First-principles data

r2SCAN with independent particles and G0W0's gap, at long wavelengths gives TiSn2O6 (space group #136) (gap: G0W0, wavelength: 589, thickness: 500) a long-wavelength refractive index (IPA) of 2.04 and a static birefringence Δn (IPA) of 0.114.